Simulation summary

| Formula | System | Method | Remark | Result |
|---|---|---|---|---|
| transition state for the oxidative addition reaction MoI4 + N2H4 → Mo(NH2)2I4 in the gas phase | step 1 of the 2-step singlet mechanism | ωB97X-D3(BJ) | spin-contaminated | N-N distance (bond that the reaction breaks) 1.43 Å; N-N Mayer bond order (bond that the reaction breaks) 1.06; Mo-N distance (shorter bond that the reaction forms) 2.23 Å; Mo-N Mayer bond order (shorter bond that the reaction forms) 0.50; Mo-N distance (longer bond that the reaction forms) 2.72 Å; Mo-N Mayer bond order (longer bond that the reaction forms) 0.12 |
| transition state of the gas-phase oxidative addition Ir(Me-amd)(CO)2 + N2H4 → Ir(Me-amd)(NH2)2(CO)2 | singlet path; Me-amd: N,N'-dimethylacetamidinate | ωB97X-D3(BJ) | spin-contaminated | N-N distance (breaking bond) 2.01 Å; N-N Mayer bond order (breaking bond) 0.59; Ir-N distance (shorter forming bond) 2.00 Å; Ir-N Mayer bond order (shorter forming bond) 0.79; Ir-N distance (longer forming bond) 2.23 Å; Ir-N Mayer bond order (longer forming bond) 0.49 |
| formation of Ru(NH2)2Cl4 from RuCl4 and N2H4 by gas-phase oxidative addition | - | ωB97X-D3(BJ) | - | N-N distance (reacting bond in the second reactant) 1.42 Å; N-N Mayer bond order (reacting bond in the second reactant) 1.08; Hirshfeld charge on the N at the reaction site in the second reactant -0.23 e |
| transition state of the gas-phase oxidative addition Rh(acac)(cod) + N2H4 → Rh(acac)(NH2)2(cod) | singlet path; acac: acetylacetonate, cod: 1,5-cyclooctadiene | ωB97X-D3(BJ) | spin-contaminated | N-N distance (breaking bond) 2.07 Å; N-N Mayer bond order (breaking bond) 0.56; Rh-N distance (shorter forming bond) 1.96 Å; Rh-N Mayer bond order (shorter forming bond) 0.72; Rh-N distance (longer forming bond) 2.18 Å; Rh-N Mayer bond order (longer forming bond) 0.60 |